First-principles data

| formula | space group | system | theory | remark | E_surf [J m⁻²] |
|---|---|---|---|---|---|
| hexagonal lanthanum oxide (0001) surface | - | 12.1 Å film | GGA-PBEsol | - | 0.8 |
| CaAg (010) surface | Cmcm, no. 63 | 22.8 Å film | LDA | doubtful | 0.9 |
| YSc2InN4 | I-4m2 | (100) surface, 9.2 Å film | GGA-PBEsol | - | 1.0 |
| SnGe (100) surface | Fmmm, no. 69 | 8.2 Å film | r2SCAN+SOC | doubtful: it includes the strain energy of another functional's geometry | 0.5 |
| Cd2Zn3Se4Te (100) surface | Imm2, no. 44 | 8.5 Å film | LDA | doubtful: it includes the strain energy of another functional's geometry | 0.4 |
| TaN | P-62m | (10-10) surface, 16.4 Å film | PET-OMat-S (machine-learned potential) | - | 2.1 |
| Pb3Se2Te (110) surface | I4/mmm, no. 139 | 6.2 Å film | GGA-PBE | doubtful: it includes the strain energy of another functional's geometry | 0.1 |
| Pb2SSe (11-20) surface | R-3m, no. 166 | 4.2 Å film | SevenNet-l3i5 (machine-learned potential) | - | 0.2 |
| scheelite-type RbTcO4 | I41/a | (001) surface, 13.1 Å film | GGA-PBE | - | 0.2 |
| CeAsS (100) surface | P4/nmm, no. 129 | 3.9 Å film | CHGNet 0.3.0 (machine-learned potential) | - | 0.4 |
| lithium indium oxide (110) surface | I4_1/amd, no. 141 | 6.1 Å film | r²SCAN | - | 1.6 |
| In2Ga3As5 (100) surface | I-4m2, no. 119 | 6.2 Å film | GGA-PBEsol | - | 0.7 |
| lithium nitride hydride (001) surface | I4_1/a, no. 88 | 4.9 Å film | LAK | doubtful: it includes the strain energy of another functional's geometry | 0.8 |
| BaNbMnAs2 | I-4m2 | (100) surface, 6.0 Å film | GGA-PBE | doubtful: it includes the strain energy of another functional's geometry | 1.2 |
| hafnium titanate (100) surface | P2_1, no. 4 | 4.9 Å film | GGA-PBE | - | 1.1 |
| RuAl2N3 (010) surface | Pmmn, no. 59 | 4.2 Å film | GGA-PBEsol | - | 1.4 |